We ran PBE+D4 on a (10-10) film of ZnO (about 8 Å thick, with Te for the outermost O) (remark: doubtful) and found that its average DOS within approximately ±0.2 eV of the Fermi level is 0.160 states/eV per atom.
We ran r2SCAN+D4 on a sheet of ordered In$_{0.75}$Ga$_{0.25}$Te$_{0.5}$Se$_{0.5}$ (Cm) (2 layers) (remark: doubtful) and found that its ionization energy is 5.54 eV.